Compound & Space group & System & Method & Result \\
\hline
TaB2F8 & C2/m & - & OFR2 & DOS within ~0.4 eV of E_F 0.525 states/eV per atom \\
TiSn3S4Te4 & C2 & - & DFT-PBEsol & DOS within ~0.4 eV of E_F 0.408 states/eV per atom \\
TaV2WTe8 (tantalum vanadium tungsten telluride) & Imm2 & - & rVV10 & DOS within ~0.4 eV of E_F 0.567 states/eV per atom; spin polarisation of the electronic states near the Fermi level -5.10 %; maximum atom-resolved spin moment 1.007 μ_B \\
TaSn3SSe7 & P3m1 & +0.5% equibiaxial strain in (0001) & BEEF-vdW & DOS within ~0.4 eV of E_F 0.251 states/eV per atom; ΔE vs. the undeformed cell 0.491 meV/atom; average in-plane stress (σ_xx + σ_yy)/2 (tensile > 0) 0.556 GPa \\
TaVNi12In2 & I4/mmm & - & MS-PBEl & DOS within ~0.4 eV of E_F 0.598 states/eV per atom \\
CrRh2Pb intermetallic & I4/mmm & - & DFT-PBEsol & DOS within ~0.4 eV of E_F 0.598 states/eV per atom; maximum atom-resolved spin moment 2.792 μ_B \\
CrNi2Al & Fm-3m & - & MGGAC & DOS within ~0.4 eV of E_F 0.574 states/eV per atom; spin polarisation of the electronic states near the Fermi level 8.06 %; maximum atom-resolved spin moment 3.280 μ_B \\
HfMoZr4N6 (hafnium molybdenum zirconium nitride) & Pm & uniaxial [001] strain of +1.2% & r²SCAN+rVV10 & DOS within ~0.4 eV of E_F 0.312 states/eV per atom; ΔE vs. the undeformed cell 1.653 meV/atom; axial stress under uniaxial loading (tensile positive) 3.859 GPa \\
Zr3Ni4Ge2Si2 & Immm & +2% equibiaxial strain in (010) & DFT-r2SCAN & DOS within ~0.4 eV of E_F 0.391 states/eV per atom; ΔE vs. the undeformed cell 11.88 meV/atom; average in-plane stress (σ_xx + σ_yy)/2 (tensile > 0) 6.232 GPa \\
Ga5Al3N4As4 & R3m & - & DFT-r2SCAN & DOS within ~0.4 eV of E_F 0.055 states/eV per atom \\
Ni2GaS3 (nickel gallium sulfide) & Cm & - & DFT-PBEsol & DOS within ~0.4 eV of E_F 0.493 states/eV per atom \\
SrMg2Ir4Si4 & I-42m & - & DFT (LDA) & DOS within ~0.4 eV of E_F 0.384 states/eV per atom \\